{"formula": "Ga5In2P5As2", "sg": "No. 160", "xc": "r2SCAN+rVV10", "heat of formation [eV per atom]": -0.42}
{"formula": "ordered Al0.5Ga0.5P", "sg": "No. 115", "case": "neutral hydrogen at an interstitial site, periodic cell with 32 atoms", "xc": "DFT-PBE", "remark": "doubtful: the moment doesn't fit the electron count, so bands are partly filled on this k-mesh", "cell spin magnetic moment [μB]": 0.852, "largest on-site spin moment [μB]": 0.128}
{"formula": "ordered GaP0.75As0.25", "sg": "No. 38", "xc": "rSCAN", "calculated E_gap [eV]": 1.66, "lab value": "GaP0.75As0.25 (alloy, F-43m): band gap = 2.12 eV (300 K, indirect, single-crystal epitaxial film, optical measurement)"}
{"formula": "ordered PdGe0.5Si0.5(100)", "sg": "No. 31", "case": "film 3.5 angstroms in thickness", "xc": "DFT-PBE", "surface energy γ [J/m²]": 1.08}